Simulation summary

compound & space group & method & remark & result & experimental value \\
\hline
ZrMoS4 & Cm & GFN1-xTB (tight binding) & doubtful: it relaxed to a cell whose proportions differ from the given one's by over 8% & isotropic shear modulus μ (Hill approximation) 18.82 GPa; Young's modulus (Voigt–Reuss–Hill average) 50.20 GPa; Hill-averaged Poisson ratio 0.334 & - \\
RbKAuAs & P2$_1$/m, #11 & MACE-MPA-0 (machine-learned potential) & - & isotropic shear modulus μ (Hill approximation) 7.10 GPa; Young's modulus (Voigt–Reuss–Hill average) 18.90 GPa; Hill-averaged Poisson ratio 0.331; speed of sound (longitudinal, polycrystalline) 2.352 km/s; polycrystalline transverse sound velocity 1.181 km/s; Debye temperature derived from elastic moduli 123.8 K & - \\
Ga$_2$Al$_2$In$_3$P$_7$ & Imm2, #44 & PET-OMat-S (machine-learned potential) & - & isotropic shear modulus μ (Hill approximation) 39.29 GPa; Young's modulus (Voigt–Reuss–Hill average) 99.26 GPa; maximum phonon frequency at Γ (simulation cell) 421.4 1/cm; mixing enthalpy with respect to Imm2 Ga$_2$Al$_5$P$_7$ and Imm2 Ga$_2$In$_5$P$_7$ 0.176 meV/atom; Hill-averaged Poisson ratio 0.263; H$_V$ (empirical estimate) 5.933 GPa & - \\
V$_2$WSi$_6$ & C222, #21 & PET-OMat-S (machine-learned potential) & - & isotropic shear modulus μ (Hill approximation) 137.9 GPa; Young's modulus (Voigt–Reuss–Hill average) 332.3 GPa; Hill-averaged Poisson ratio 0.205; speed of sound (longitudinal, polycrystalline) 7.619 km/s; polycrystalline transverse sound velocity 4.642 km/s; Debye temperature derived from elastic moduli 647.6 K & - \\
HgBe$_3$S$_2$Se$_2$ & Pmm2, #25 & PBEsol & - & isotropic shear modulus μ (Hill approximation) 40.17 GPa; Young's modulus (Voigt–Reuss–Hill average) 102.9 GPa; Hill-averaged Poisson ratio 0.281; speed of sound (longitudinal, polycrystalline) 5.028 km/s; polycrystalline transverse sound velocity 2.776 km/s & - \\
RbLiPdF$_6$ & P312, #149 & SevenNet-0 (machine-learned potential) & - & isotropic shear modulus μ (Hill approximation) 10.78 GPa; Young's modulus (Voigt–Reuss–Hill average) 28.30 GPa; second-order elastic constant C$_{11}$ 42.43 GPa; second-order elastic constant C$_{12}$ 21.93 GPa; second-order elastic constant C$_{13}$ 15.42 GPa; second-order elastic constant C$_{33}$ 37.71 GPa & - \\
TaNi$_2$ & Immm, #71 & PET-OMAD-S (machine-learned potential) & - & isotropic shear modulus μ (Hill approximation) 71.43 GPa; Young's modulus (Voigt–Reuss–Hill average) 192.8 GPa; Hill-averaged Poisson ratio 0.350; speed of sound (longitudinal, polycrystalline) 4.888 km/s; polycrystalline transverse sound velocity 2.350 km/s; Debye temperature derived from elastic moduli 336.6 K & - \\
LaPt$_2$In$_2$B & P4/mmm, #123 & PET-OMat-S (machine-learned potential) & - & isotropic shear modulus μ (Hill approximation) 36.96 GPa; Young's modulus (Voigt–Reuss–Hill average) 99.43 GPa; second-order elastic constant C$_{11}$ 187.8 GPa; second-order elastic constant C$_{12}$ 79.61 GPa; second-order elastic constant C$_{13}$ 68.66 GPa; second-order elastic constant C$_{33}$ 158.7 GPa & - \\
scheelite-type YVO4 & I41/a & r²SCAN & - & isotropic shear modulus μ (Hill approximation) 64.64 GPa; Young's modulus (Voigt–Reuss–Hill average) 170.3 GPa; second-order elastic constant C$_{11}$ 256.9 GPa; second-order elastic constant C$_{12}$ 127.5 GPa; second-order elastic constant C$_{13}$ 103.0 GPa & YVO4 (I41/amd): Young's modulus = 133 GPa \\
NaRhTe$_2$ & R-3m, #166 & PBEsol & - & isotropic shear modulus μ (Hill approximation) 21.40 GPa; Young's modulus (Voigt–Reuss–Hill average) 55.33 GPa; second-order elastic constant C$_{11}$ 105.5 GPa; second-order elastic constant C$_{12}$ 36.45 GPa; second-order elastic constant C$_{13}$ 27.12 GPa & - \\
YScF$_6$ & Fm-3m, #225 & PBEsol & - & isotropic shear modulus μ (Hill approximation) 35.38 GPa; Young's modulus (Voigt–Reuss–Hill average) 93.34 GPa; second-order elastic constant C$_{11}$ 227.7 GPa; second-order elastic constant C$_{12}$ 15.19 GPa; second-order elastic constant C$_{44}$ 13.21 GPa & - \\
Mn4Pd3Cu & P4/mmm & PET-OMat-S (machine-learned potential) & not the ground state & isotropic shear modulus μ (Hill approximation) 32.97 GPa; Young's modulus (Voigt–Reuss–Hill average) 90.70 GPa; second-order elastic constant C$_{11}$ 133.6 GPa; second-order elastic constant C$_{12}$ 109.2 GPa; second-order elastic constant C$_{13}$ 118.7 GPa; second-order elastic constant C$_{33}$ 132.4 GPa & - \\
BaMgPd$_2$In$_2$ & P-3m1, #164 & PET-OMAD-S (machine-learned potential) & - & isotropic shear modulus μ (Hill approximation) 18.43 GPa; Young's modulus (Voigt–Reuss–Hill average) 49.49 GPa; second-order elastic constant C$_{11}$ 89.42 GPa; second-order elastic constant C$_{12}$ 42.47 GPa; second-order elastic constant C$_{13}$ 40.60 GPa; second-order elastic constant C$_{33}$ 58.18 GPa & - \\
AlGa$_3$GeO$_8$ & Cm, #8 & SevenNet-l3i5 (machine-learned potential) & - & isotropic shear modulus μ (Hill approximation) 76.93 GPa; Young's modulus (Voigt–Reuss–Hill average) 197.7 GPa; maximum phonon frequency at Γ (simulation cell) 777.3 1/cm; mixing enthalpy with respect to C2/m Ga$_4$GeO$_8$ and C2/m Al$_4$GeO$_8$ 0.227 meV/atom; Hill-averaged Poisson ratio 0.285; speed of sound (longitudinal, polycrystalline) 7.095 km/s & - \\
V$_3$P & Pm-3n, #223 & SevenNet-0 (machine-learned potential) & - & isotropic shear modulus μ (Hill approximation) 55.34 GPa; Young's modulus (Voigt–Reuss–Hill average) 151.6 GPa; second-order elastic constant C$_{11}$ 294.3 GPa; second-order elastic constant C$_{12}$ 142.5 GPa; second-order elastic constant C$_{44}$ 44.70 GPa; Hill-averaged Poisson ratio 0.369 & - \\
Mn$_2$RhIn & F-43m, #216 & PET-OMat-S (machine-learned potential) & not the ground state & isotropic shear modulus μ (Hill approximation) 28.11 GPa; Young's modulus (Voigt–Reuss–Hill average) 79.27 GPa; second-order elastic constant C$_{11}$ 152.4 GPa; second-order elastic constant C$_{12}$ 144.2 GPa; second-order elastic constant C$_{44}$ 75.20 GPa; Hill-averaged Poisson ratio 0.410 & - \\
Al4N3P & P-43m & vdW-DF-cx & - & isotropic shear modulus μ (Hill approximation) 79.62 GPa; Young's modulus (Voigt–Reuss–Hill average) 202.4 GPa; second-order elastic constant C$_{11}$ 211.5 GPa; second-order elastic constant C$_{12}$ 115.0 GPa; second-order elastic constant C$_{44}$ 111.3 GPa; Hill-averaged Poisson ratio 0.271 & - \\
SrZrAu$_2$ & P4/mmm, #123 & PET-OMat-S (machine-learned potential) & - & isotropic shear modulus μ (Hill approximation) 23.98 GPa; Young's modulus (Voigt–Reuss–Hill average) 63.96 GPa; second-order elastic constant C$_{11}$ 86.51 GPa; second-order elastic constant C$_{12}$ 55.63 GPa; second-order elastic constant C$_{13}$ 44.78 GPa; second-order elastic constant C$_{33}$ 116.0 GPa & - \\
In$_5$P$_3$AsSb & R3m, #160 & PBEsol & - & isotropic shear modulus μ (Hill approximation) 26.38 GPa; Young's modulus (Voigt–Reuss–Hill average) 68.68 GPa; second-order elastic constant C$_{11}$ 97.32 GPa; second-order elastic constant C$_{12}$ 40.94 GPa; second-order elastic constant C$_{13}$ 33.77 GPa; second-order elastic constant C$_{33}$ 108.0 GPa & - \\
antiperovskite Sr$_3$SnO & - & PET-OMAD-S (machine-learned potential) & - & isotropic shear modulus μ (Hill approximation) 35.89 GPa; Young's modulus (Voigt–Reuss–Hill average) 86.16 GPa; second-order elastic constant C$_{11}$ 89.40 GPa; second-order elastic constant C$_{12}$ 27.18 GPa; second-order elastic constant C$_{44}$ 39.49 GPa; maximum phonon frequency at Γ (simulation cell) 243.5 1/cm & - \\
Cd$_3$ZnTe$_4$ & P3m1, #156 & PET-OMat-S (machine-learned potential) & - & isotropic shear modulus μ (Hill approximation) 14.48 GPa; Young's modulus (Voigt–Reuss–Hill average) 38.27 GPa; second-order elastic constant C$_{11}$ 55.26 GPa; second-order elastic constant C$_{12}$ 28.64 GPa; second-order elastic constant C$_{13}$ 21.61 GPa; second-order elastic constant C$_{33}$ 67.62 GPa & - \\
Cd$_3$HgZn$_3$Te$_7$ & R3m, #160 & PBEsol & - & isotropic shear modulus μ (Hill approximation) 17.08 GPa; Young's modulus (Voigt–Reuss–Hill average) 45.40 GPa; second-order elastic constant C$_{11}$ 69.41 GPa; second-order elastic constant C$_{12}$ 31.53 GPa; second-order elastic constant C$_{13}$ 29.27 GPa & - \\
IrRhSn$_4$ & P4/mmm, #123 & PET-OMat-S (machine-learned potential) & - & isotropic shear modulus μ (Hill approximation) 22.56 GPa; Young's modulus (Voigt–Reuss–Hill average) 63.07 GPa; second-order elastic constant C$_{11}$ 133.1 GPa; second-order elastic constant C$_{12}$ 90.45 GPa; second-order elastic constant C$_{13}$ 86.29 GPa; second-order elastic constant C$_{33}$ 135.5 GPa & - \\
V$_2$B & I4/mcm, #140 & PET-OMat-S (machine-learned potential) & - & isotropic shear modulus μ (Hill approximation) 143.4 GPa; Young's modulus (Voigt–Reuss–Hill average) 354.5 GPa; second-order elastic constant C$_{11}$ 417.0 GPa; second-order elastic constant C$_{12}$ 92.37 GPa; second-order elastic constant C$_{13}$ 170.9 GPa; second-order elastic constant C$_{33}$ 314.5 GPa & - \\
Cd3ZnTe3S & Pmm2 & Stillinger-Weber (force field) & - & isotropic shear modulus μ (Hill approximation) 23.82 GPa; Young's modulus (Voigt–Reuss–Hill average) 62.02 GPa; maximum phonon frequency at Γ (simulation cell) 390.1 1/cm; mixing enthalpy with respect to Pmm2 Cd$_3$ZnS$_4$ and Pmm2 Cd$_3$ZnTe$_4$ 35.21 meV/atom; Hill-averaged Poisson ratio 0.302; speed of sound (longitudinal, polycrystalline) 3.850 km/s & - \\
RbCsGaF5 & Pmmm & PBEsol & - & isotropic shear modulus μ (Hill approximation) 13.63 GPa; Young's modulus (Voigt–Reuss–Hill average) 34.58 GPa; Hill-averaged Poisson ratio 0.268; speed of sound (longitudinal, polycrystalline) 3.283 km/s; polycrystalline transverse sound velocity 1.847 km/s & - \\
Nb$_2$MoAu$_2$ & I4/mmm, #139 & MACE-MPA-0 (machine-learned potential) & - & isotropic shear modulus μ (Hill approximation) 56.19 GPa; Young's modulus (Voigt–Reuss–Hill average) 150.7 GPa; second-order elastic constant C$_{11}$ 257.1 GPa; second-order elastic constant C$_{12}$ 138.8 GPa; second-order elastic constant C$_{13}$ 132.0 GPa; second-order elastic constant C$_{33}$ 158.4 GPa & - \\
InGaS$_2$Se & Cm, #8 & PBEsol & - & isotropic shear modulus μ (Hill approximation) 15.07 GPa; Young's modulus (Voigt–Reuss–Hill average) 38.48 GPa; Hill-averaged Poisson ratio 0.276; speed of sound (longitudinal, polycrystalline) 3.300 km/s; polycrystalline transverse sound velocity 1.835 km/s & - \\
Sr$_2$ZnO$_2$Br$_2$ & C2/m, #12 & PBEsol & - & isotropic shear modulus μ (Hill approximation) 20.08 GPa; Young's modulus (Voigt–Reuss–Hill average) 52.35 GPa; maximum phonon frequency at Γ (simulation cell) 687.4 1/cm; Hill-averaged Poisson ratio 0.304; speed of sound (longitudinal, polycrystalline) 3.845 km/s; polycrystalline transverse sound velocity 2.041 km/s & - \\
Ti$_2$Pb & P6$_3$/mmc, #194 & HSE06 & - & isotropic shear modulus μ (Hill approximation) 60.50 GPa; Young's modulus (Voigt–Reuss–Hill average) 155.2 GPa; second-order elastic constant C$_{11}$ 210.6 GPa; second-order elastic constant C$_{12}$ 103.0 GPa; second-order elastic constant C$_{13}$ 47.22 GPa; second-order elastic constant C$_{33}$ 256.2 GPa & - \\
CaLa$_2$SnN & P4/mmm, #123 & PET-MAD-S 1.6 (machine-learned potential) & - & isotropic shear modulus μ (Hill approximation) 45.35 GPa; Young's modulus (Voigt–Reuss–Hill average) 112.7 GPa; second-order elastic constant C$_{11}$ 138.8 GPa; second-order elastic constant C$_{12}$ 45.11 GPa; second-order elastic constant C$_{13}$ 45.29 GPa; second-order elastic constant C$_{33}$ 112.4 GPa & - \\
GaTaO$_4$ & C2/m, #12 & PBEsol & - & isotropic shear modulus μ (Hill approximation) 66.48 GPa; Young's modulus (Voigt–Reuss–Hill average) 178.5 GPa; Hill-averaged Poisson ratio 0.342; speed of sound (longitudinal, polycrystalline) 6.299 km/s; polycrystalline transverse sound velocity 3.084 km/s & - \\